First-principles data

H-adatom-decorated Re_Mo in isolated 1L 2H-MoSe2 was studied in hybrid DFT (HSE06) (remark: the same atoms are lower as another defect; a hybrid suits the metal reservoir poorly; a lower bound, as the guest's own compounds aren't counted; not checked against measurements), where its ΔEf(D⁰) for Mo-rich growth, with hcp Re and H2 gas as the Re and H reservoirs equals 2.81 eV and its ΔEf(D⁰) for Se-rich growth, with hcp Re and H2 gas as the Re and H reservoirs equals 0.50 eV.
Within hybrid DFT (HSE06), isolated chromium adatom on an unsupported 2H-WSe2 monolayer (remark: a hybrid suits the metal reservoir poorly; not checked against measurements) is found to have a neutral defect formation energy referenced to bcc Cr of 2.40 eV.
Within hybrid DFT (HSE06), Mo on B's site in free-standing monolayer h-BN (remark: depends on the cell's size; a lower bound, as the guest's own compounds aren't counted; not checked against measurements) is found to have an E_f (q = 0, B-rich, μ_Mo = μ(bcc Mo)) of 6.60 eV and an E_f (q = 0, N-rich, μ_Mo = μ(bcc Mo)) of 3.93 eV.
Te-substitutional Ag in freestanding ML 2H-MoTe2 was studied in r2SCAN+rVV10 (remark: not checked against measurements), where its formation energy when neutral (from fcc Ag and solid Te) equals 2.72 eV.
W-substitutional Mn in freestanding ML 2H-WS2 was studied in r2SCAN+rVV10 (remark: a lower bound, as the guest's own compounds aren't counted; not checked against measurements), where its defect formation energy in the neutral charge state, W-rich limit, α-Mn reference equals 1.98 eV and its defect formation energy in the neutral charge state, S-rich limit, α-Mn reference equals -0.57 eV.
Within r2SCAN+rVV10, Mo vacancy (V_Mo) in an unsupported 2H-MoS2 monolayer (remark: not checked against measurements) is found to have a neutral defect formation energy referenced to bcc Mo of 7.51 eV, an E^f(q = 0) at the Mo-rich limit of 7.51 eV and an E^f(q = 0) at the S-rich limit of 4.73 eV.
Within hybrid DFT (HSE06), OH on Se's site in free-standing monolayer InSe (remark: not checked against measurements) is found to have a formation energy when neutral (from O2 gas, H2 gas and solid Se) of -0.33 eV.
a vacancy of Sn in free-standing monolayer 1T-SnS2 was studied in r2SCAN+rVV10 (remark: the same atoms are lower as another defect; depends on the cell's size; not checked against measurements), where its formation energy of the neutral defect relative to α-Sn equals 4.45 eV, its E^f(q = 0) at the Sn-rich limit equals 4.45 eV and its E^f(q = 0) at the S-rich limit equals 3.07 eV.